First-principles data

Calculations on ordered InSe$_{0.5}$S$_{0.5}$ [#187] with PBE+D3 yield a second-order elastic constant C$_{13}$ of 15.01 GPa, a second-order elastic constant C$_{33}$ of 41.84 GPa, a second-order elastic constant C$_{44}$ of 9.19 GPa and a polycrystalline Poisson's ratio ν (Hill average) of 0.287. With PBEsol, we obtain for NaLiCu$_2$Se$_2$ (sodium lithium copper selenide) [#99] (+3% uniaxial deformation along [001], cell otherwise fixed) a frequency of the lowest Γ-point optical mode (negative values denote imaginary frequencies) of 63.66 1/cm. Calculations on CuSnO2 [P4mm] (-3.6% biaxial strain in the (001) plane) with PBE+D3(BJ) yield a lattice parameter a of 3.692 Å, an average nearest-neighbour interatomic distance of 1.981 Å, a minimum first-shell coordination distance d$_{min}$ of O of 1.898 Å and a maximum distance from O to its first-shell neighbors of 1.898 Å. Calculations on hexagonal BaVSe$_3$ (ε$_{biax}$ = +2% in the (0001) plane, all other strains zero) with PBE yield an average DOS within approximately ±0.2 eV of the Fermi level of 0.794 states/eV per atom, a spin polarisation near the Fermi level of 73.96 %, an energy difference ΔE with respect to the unstrained lattice of 5.301 meV atom⁻¹ and an avg. in-plane stress (+ = tension) of 1.672 GPa.